Computed values

PBEsol on rescaled r2SCAN geometries run on Mo (Im-3m), interstitial-substitutional H-P pair (P on the Mo site), 108-site cell, d_pair = 2.91 Å, 2 host neighbors in common, CN(H–Mo) = 4 (remark: not checked against measurements) finished: E_b (positive if bound) = 0.060 eV